Simulation summary

r2SCAN+rVV10 gives CsAgHgTe2 (space group Cmme) a formation energy from the elements of -0.5 eV atom⁻¹. PBEsol+U+V (U and V by linear response) predicts that MnSn(BO3)2 (space group R-3) has a band gap calculated with PBEsol+U+V of 3.22 eV.